Simulation summary

DFT (LDA) run on PbCdSSe (space group R3m), (11-20) surface, 8.0 Å film finished: E_vac − E_CBM = 3.68 eV
DFT-PBEsol run on Ga2InP3(10-10) slab (space group P6_3mc), 10.2 Å thick film finished: E_vac − E_CBM = 4.07 eV